Simulation summary

Task: estimate the ωB97M-V//ωB97X-D3(BJ) result for gaseous SnCl2(NHtBu) (name: (tert-butylamido)dichlorotin) (remark: not checked against measurements).
Answer: first adiabatic ionization energy 7.66 eV

Q: What does PBE0-D3(BJ)//ωB97X-D3(BJ) give for gaseous PtI2 (name: platinum diiodide) (remark: not checked against measurements; the ion may have a lower form)?
A: The first adiabatic ionization energy is 9.25 eV.

Q: What does r2SCAN-D4//ωB97X-D3(BJ) give for gaseous In(NMe2)2 (name: bis(dimethylamido)indium) (remark: not checked against measurements; a ground state's spin is unsure)?
A: The first adiabatic ionization energy is 6.55 eV.

Q: What does ωB97M-V//ωB97X-D3(BJ) give for gaseous CH2BrCH2 (remark: not checked against measurements)?
A: The adiabatic ionization energy (rearranged cation) is 7.58 eV.